Computed values

thorium protactinium hafnium phosphide ThPa2Hf2P5 (P63/mmc) by r2SCAN -> G-modulus 65 GPa, Young's modulus 169 GPa
ZrZnGe (P4/nmm), no spin by r2SCAN -> G-modulus 54 GPa, Young's modulus 141 GPa
niobium carbide Nb4C3 (Pm-3m) by r2SCAN -> G-modulus 136.1 GPa, Young's modulus 351 GPa
vanadium cobalt boride VCo2B4 (Immm) by r2SCAN -> G-modulus 212 GPa, Young's modulus 518 GPa
CrWO3F3 (P1) by r2SCAN+U -> G-modulus 51.7 GPa, Young's modulus 101 GPa
tungsten molybdenum carbide WMoC (Pmn21) by r2SCAN -> G-modulus 167 GPa, Young's modulus 428 GPa
orthorhombic rhenium dioxide, NSP calculation by r2SCAN -> G-modulus 168 GPa, Young's modulus 426 GPa
ordered CuBr0.5Cl0.5 (P-4m2) by r2SCAN+rVV10 -> G-modulus 9 GPa, Young's modulus 27 GPa
ZnGaSbTe (R3m) by r2SCAN+rVV10 -> G-modulus 30 GPa, Young's modulus 76 GPa
HoTa4C5 (I4/m) by PBE -> G-modulus 196 GPa, Young's modulus 477 GPa
TiN (P63/mmc) by r2SCAN -> G-modulus 195 GPa, Young's modulus 478 GPa [experimental value: TiN (Fm-3m): shear modulus 173 GPa (Brillouin scattering), Young's modulus 345 GPa]
intermetallic ZrGa4 (I4/mmm), NSP calculation by PBE -> G-modulus 42 GPa, Young's modulus 107 GPa
cobalt nickel boride CoNiB2 (I41md) by PBE -> G-modulus 136 GPa, Young's modulus 351 GPa
intermetallic MnPd2 (Immm) by r2SCAN -> G-modulus 52 GPa, Young's modulus 140 GPa
barium zinc arsenide Ba2ZnAs2 (Ibam) by r2SCAN -> G-modulus 21.7 GPa, Young's modulus 55 GPa
cesium gallium fluoride Cs3GaF6 (C2/m) by r2SCAN+rVV10 -> G-modulus 7 GPa, Young's modulus 19 GPa
Bi2C40(CO3)3 (R3) by r2SCAN+rVV10 -> G-modulus 83 GPa, Young's modulus 203 GPa
intermetallic BaHgPb (P3m1) by r2SCAN -> G-modulus 17 GPa, Young's modulus 44 GPa
ScCo6SiP3 (P-6m2) by r2SCAN -> G-modulus 111.3 GPa, Young's modulus 283 GPa
Y2MgSn2 (P4/mbm) by r2SCAN -> G-modulus 46 GPa, Young's modulus 112 GPa
cesium dicyanamide (C2) by r2SCAN+rVV10 -> G-modulus 13.6 GPa, Young's modulus 35 GPa
barium gadolinium gold selenide BaGdAuSe3 (Cmcm) by r2SCAN -> G-modulus 23 GPa, Young's modulus 60 GPa
gadolinium nickel boride GdNi3B2 (P6/mmm) by r2SCAN -> G-modulus 89 GPa, Young's modulus 231 GPa
Ce2ScB6C3 (P6/mmm) by r2SCAN -> G-modulus 143 GPa, Young's modulus 337 GPa